Computed values

crystal & symmetry & system & theory & remark & computed E_gap [eV] \\
\hline
orthorhombic intermetallic CuIn5 & Cmmm & - & DFT (PBEsol) & - & 0.00 \\
hexagonal MgWN2 (magnesium tungsten nitride) & P63/mmc & (0001) biaxial strain, ε = +1% & MN12-L & - & 1.14 \\
cubic intermetallic TaZn7 & Fm-3m & - & optB88-vdW & - & 0.00 \\
rhombohedral KScIn2Br6 (potassium scandium indium bromide) & R3 & R3-ordered, unlike-pair fraction 70% & HSE06 hybrid DFT & doubtful: a label or description may not fit the structure that was computed & 3.56 \\
tetragonal AgPbOBr & P4/nmm & under 2 GPa pressure & HSE06 hybrid DFT & - & 1.33 \\
monoclinic MoTiSe3Te & Cm & - & HSE06 hybrid DFT & - & 0.00 \\
trigonal YGeTaO6 & P312 & - & r2SCAN meta-GGA & - & 3.94 \\
hexagonal HfCr6P4 (hafnium chromium phosphide) & P-6m2 & - & HSE06 hybrid DFT & - & 0.00 \\